According to HSE06 on r2SCAN geometries, a Ga atom (bonded to 4 O; 3.71 Å from the defect) at an O vacancy (charge 0; the missing O was bonded to 1 In and 3 Zn; nearest metals In at 1.4 Å, Zn at 1.7 Å, Zn at 2.1 Å, Zn at 2.4 Å and Ga at 3.7 Å) in a-InGaZnO4 obtained at a quenching rate of 270 K ps⁻¹ (remark: such values missed their lab check; a learned potential made the glass; the sign means little, as η is near 1) has a quadrupole coupling C_Q of ⁷¹Ga of 12.0 MHz.